Calculations on K1 Np2 Rh1 S4 (No. 63) with r2SCAN yield a nearest neighbours (Rh–S) of 2.33 Å, a nearest neighbours (Np–S) of 2.73 Å and a nearest neighbours (K–S) of 3.14 Å.
Calculations on Ca2 Mn12 P7 (No. 174) with r2SCAN yield a nearest neighbours (Mn–P) of 2.33 Å and a nearest neighbours (Ca–P) of 2.94 Å.
Calculations on Ga1 In2 Se4 Tl1 (No. 23) with r2SCAN+rVV10 yield a nearest neighbours (Ga–Se) of 2.44 Å, a nearest neighbours (In–Se) of 2.61 Å and a nearest neighbours (Tl–In) of 3.31 Å.
With r2SCAN+rVV10, we obtain for C7H8N2O2 (No. 2) a nearest neighbours (H–N) of 1.04 Å, a nearest neighbours (C–H) of 1.08 Å, a nearest neighbours (C–O) of 1.24 Å and a nearest neighbours (C–N) of 1.29 Å.
Calculations on TaSe5 (Cmcm) with r2SCAN+rVV10 yield a nearest neighbours (Se–Se) of 2.33 Å and a nearest neighbours (Ta–Se) of 2.61 Å.
Calculations on Ca3 In1 N3 (No. 14) with r2SCAN yield a nearest neighbours (In–N) of 2.11 Å and a nearest neighbours (Ca–N) of 2.33 Å.
Calculations on Al3 C3 Nb2 Sc4 (No. 15) with r2SCAN yield a nearest neighbours (Nb–C) of 2.13 Å, a nearest neighbours (Sc–C) of 2.30 Å and a nearest neighbours (Al–Al) of 2.76 Å.
With r2SCAN, we obtain for LaScZn2In2 (P3m1) a nearest neighbours (Zn–In) of 2.70 Å, a nearest neighbours (Sc–Zn) of 2.96 Å and a nearest neighbours (La–Zn) of 3.19 Å.
Calculations on Fr1 Rb1 Se3 Ti1 (No. 12) with r2SCAN+rVV10 yield a nearest neighbours (Ti–Se) of 2.32 Å, a nearest neighbours (Rb–Se) of 3.42 Å and a nearest neighbours (Fr–Se) of 3.67 Å.
With r2SCAN, we obtain for Au2 Ba1 Ga2 Hf1 (No. 187) a nearest neighbours (Au–Ga) of 2.59 Å, a nearest neighbours (Hf–Ga) of 2.93 Å and a nearest neighbours (Ba–Au) of 3.56 Å.
With r2SCAN, we obtain for Au4 Ga1 Sr1 (No. 63) a nearest neighbours (Au–Ga) of 2.55 Å, a nearest neighbours (Au–Au) of 2.76 Å and a nearest neighbours (Sr–Au) of 3.10 Å.
With r2SCAN, we obtain for C1 Co12 Ge4 (No. 123) a nearest neighbours (Co–C) of 1.83 Å, a nearest neighbours (Co–Co) of 2.44 Å and a nearest neighbours (Co–Ge) of 2.44 Å.